Calculated properties

Task: estimate the DFT-r2SCAN result for the (010) surface plane of Mn2Rh3Si in No. 65 (6.3-Å-thick slab).
Answer: electronic DOS in a window of about ±0.2 eV centered on the Fermi energy 0.551 states/eV per atom, spin polarization near EF 18.39 % and max. atomic spin moment ms 4.151 μ_B